Simulation summary

1. Cu (space group Fm-3m), in tension along [100], other stresses relaxed: r²SCAN (remark: past the first instability in r2SCAN) smallest copper–copper separation at maximum stress between atoms that were neighbours at zero strain 2.37 Å, maximum Cu-Cu distance at maximum stress among pairs that are neighbors at zero strain 2.97 Å